CS14 (R-3m) / rVV10 / theoretical direct gap Eg,dir 2.216 eV
ScMnCl5 (C2/c), spins parallel / LDA+U (remark: doubtful: it relaxed to a cell whose proportions differ from the given one's by over 8%) / largest local spin magnetic moment μ_spin 4.515 μB
Ca2PdH4 (I4/mmm) / GW (G0W0@r²SCAN) / theoretical band gap 0.36 eV
AlGa2As2P (P3m1) / PET-OMAD-S (machine-learned potential) / G_VRH 37.91 GPa / Young's modulus (Voigt–Reuss–Hill average) 96.13 GPa / C11 124.0 GPa / C12 48.87 GPa / C13 31.98 GPa / C33 147.4 GPa